Computed values

| Crystal | Case | Method | Remark | Result |
|---|---|---|---|---|
| clean TiN(100) | reaction Ru(tmm)(CO)3 → Ru(tmm)(CO)2* + CO* (Ru(tmm)(CO)3 = tricarbonyl(trimethylenemethane)ruthenium) at a full inhibitor layer of butanal (bound by butanal → C4H7O* + ½ H2; 5.6 per nm²), less one molecule per cell,, 1.78 nm² slab cell, gas phase at 10 Pa | transition-state theory on rev-vdW-DF2//r2SCAN+rVV10 | not checked against measurements; the product can fall back, so it assumes a further step that takes 1 s; with estimated vibrations | log10 of the net rate per site in s⁻¹ at 150 °C, ignoring competing reactions -29.8; log10 of the net rate per site in s⁻¹ at 250 °C, ignoring competing reactions -24.5; log10 of the net rate per site in s⁻¹ at 350 °C, ignoring competing reactions -21.0 |
| pristine Ru(0001) | reaction Si(OH)(OtBu)3 → C12H27O4Si* + H* (by O-H scission; Si(OH)(OtBu)3 = tris(tert-butoxy)(hydroxy)silane), 1.01 nm² slab cell, gas phase at 10 Pa | transition-state theory on r2SCAN+rVV10 | this method missed its lab check on sticking probabilities; crowded by its periodic images; with estimated vibrations | log10 of the net rate per site in s⁻¹ at 150 °C, ignoring competing reactions 4.2; log10 of the net rate per site in s⁻¹ at 250 °C, ignoring competing reactions 4.2; log10 of the net rate per site in s⁻¹ at 350 °C, ignoring competing reactions 4.1; log10 of the net rate per site in s⁻¹ at 450 °C, ignoring competing reactions 4.1 |
| amorphous Si3N4 with 4.3 NH2 and 4.3 NH per nm² | reaction N-H* + Ru(C6H6)(chd) → N-Ru(chd)(C6H6·H)* (Ru(C6H6)(chd) = (benzene)(1,3-cyclohexadiene)ruthenium), 1.16 nm² cell, gas at 10 Pa | transition-state theory on ωB97M-V//r2SCAN+rVV10 | r2SCAN+rVV10 missed its lab check on sticking probabilities; a lower path may exist; its edge-sharing tetrahedra may be unusually reactive; one patch of a glass that a learned potential made; the product can fall back, so it assumes a further step that takes 1 s; the slab has a lower form; with estimated vibrations | log10 of the net rate per site in s⁻¹ at 150 °C, ignoring competing reactions -26.1; log10 of the net rate per site in s⁻¹ at 250 °C, ignoring competing reactions -24.1; log10 of the net rate per site in s⁻¹ at 350 °C, ignoring competing reactions -22.7; log10 of the net rate per site in s⁻¹ at 450 °C, ignoring competing reactions -21.6 |
| amorphous SiO2 with 4.1 OH per nm² | reaction O-H* + MoO2Cl2 → O-MoO2Cl* + HCl at a full inhibitor layer of methanesulfonic acid (bound by MeSO3H + OH* → CH3SO3* + H2O; 3.4 per nm²), 1.45 nm² cell, gas at 10 Pa | transition-state theory on rev-vdW-DF2//r2SCAN+rVV10 | not checked against measurements; one patch of a glass that a learned potential made; the slab has a lower form; with estimated vibrations | log10 of the net rate per site in s⁻¹ at 250 °C, ignoring competing reactions -16.4; log10 of the net rate per site in s⁻¹ at 400 °C, ignoring competing reactions -12.8; log10 of the net rate per site in s⁻¹ at 550 °C, ignoring competing reactions -10.5 |